When the monoclinic MgZn3SSe3(010) surface (Cm, monoclinic) (4.0-Å-thick slab) is calculated with PBEsol, the surface energy is 0.37 J m-2. When the (11-20) surface of BaGaSnH (P3m1) (11.3 Å film) is calculated with r2SCAN+SOC (remark: doubtful: it includes the strain energy of another functional's geometry), the surface energy is 0.70 J m-2. When the orthorhombic InCdBr3(010) surface (Pnma, orthorhombic) (8.1-Å-thick slab) is calculated with N12 (remark: doubtful: it includes the strain energy of another functional's geometry), the surface energy is -0.01 J m-2. When the (100) surface of LaAuZn2Si (Imm2) (12.7 Å film) is calculated with BEEF-vdW (remark: doubtful: it includes the strain energy of another functional's geometry), the surface energy is 1.13 J m-2.